Simulation summary

When B₄NAs₂Bi [I-4, No. 82] is calculated with PBEsol, the elastic stiffness coefficient c13 is 93.98 GPa, the elastic stiffness coefficient c33 is 270.9 GPa, the elastic stiffness coefficient c44 is 141.7 GPa, the ν_VRH is 0.186, the polycrystalline P-wave velocity is 6.661 km s⁻¹ and the transverse wave speed cT in a polycrystalline solid is 4.135 km s⁻¹.
When BaMgO₂ [P4/nmm, No. 129] is calculated with r2SCAN, the calculated lowest direct bandgap is 3.348 eV.
We ran LAK on FePdPt2 [P4/mmm] (+1.5% uniaxial strain along [110], other dimensions held) and found that its DOS near EF (about ±0.2 eV) is 0.555 states/eV per atom, its mean Fermi velocity ⟨vF⟩ is 4.359 10⁵ m/s and its largest atomic spin magnetic moment is 3.581 Bohr magnetons.
We ran PET-MAD-S 1.6 (machine-learned potential) on TaTi₂AlB [P4/mmm, No. 123] and found that its formation enthalpy is -0.36 eV per atom.
When Y3Ru2Ni [P4/mmm] is calculated with PBEsol, the (ρλ)_ab is 19.13 10⁻¹⁶ Ω m², the ρλ along the c-axis is 12.54 10⁻¹⁶ Ω m², the ν_VRH is 0.312, the polycrystalline P-wave velocity is 4.786 km s⁻¹, the transverse wave speed cT in a polycrystalline solid is 2.500 km s⁻¹ and the Debye temperature (elastic) is 313.2 K.
We ran r2SCAN on cadmium metavanadate [Amm2, No. 38] and found that its lowest zone-centre optic mode frequency (negative when imaginary) is 41.51 cm⁻¹.
When RbPN₂ [Fd-3m, No. 227] is calculated with rVV10, the CBM effective mass is 0.43 mₑ.
We ran GFN1-xTB (tight binding) on In₄PAs₂Sb [R3m, No. 160] (remark: without LO-TO splitting) and found that its maximum zone-center phonon frequency (no LO-TO splitting) is 326 cm⁻¹.
When PtPd₂Tl [C2/m, No. 12] is calculated with HSE06, the calculated E_gap is 0.00 eV.
When NdRuAsO [P4/nmm] is calculated with PBEsol, the average volume per atom is 16.6 Å³ per atom.
When CuGa2Te4 [P-42m] is calculated with r2SCAN, the formation enthalpy is -0.30 eV per atom.
When Ca₂CdO₃ [P-3m1, No. 164] is calculated with mBEEF, the formation enthalpy is -2.54 eV per atom.